Calculated properties

amorphous TiO2 film surface with an areal OH density of 4.1/nm², reaction O-H* + TiCl4 → O-TiCl3* + HCl at a full inhibitor layer of bis(dimethylamino)dimethylsilane (bound by SiMe2(NMe2)2 + H* → SiC4H12N* + C2H7N; 2.0 per nm²), less one molecule per cell,, lateral cell area: 1.46 nm² by r2SCAN+rVV10 (remark: one patch of a glass that a learned potential made) -> H–Cl distance of the forming or breaking bond in the activated complex 1.98 Å, Ti–O distance of the forming or breaking bond in the activated complex 2.91 Å, O–H distance of the forming or breaking bond in the activated complex 1.00 Å, Ti–Cl distance of the forming or breaking bond in the activated complex 2.41 Å
glassy InGaZnO4, O atom (bonded to 3 In and 1 Ga; 3.75 Å from the defect) at an O vacancy (charge +2; the missing O was bonded to 2 In, 1 Ga and 1 Zn; nearest metals Ga at 2.2 Å, Zn at 2.4 Å, In at 2.4 Å, In at 3.0 Å and Zn at 3.4 Å) by HSE06 on r2SCAN geometries (remark: such values missed their lab check; a learned potential made the glass) -> C_Q(¹⁷O) -2.68 MHz